* 4H-SiC in #186, (V_C + V_C) complex, on the hexagonal site of C and the quasi-cubic site of C, net spin 0 μB at charge +2 and 1 μB at charge +1: HSE06 hybrid DFT (remark: such energies were too low in their lab check) vertical emission energy for radiative electron capture at charge state +2 1.29 eV, vertical excitation energy from the defect level to the CBM, initial charge state +1 2.38 eV, vertical luminescence energy for valence-band hole capture, initial defect charge +1 0.76 eV, vertical photoionisation energy for hole release from charge state +2 1.85 eV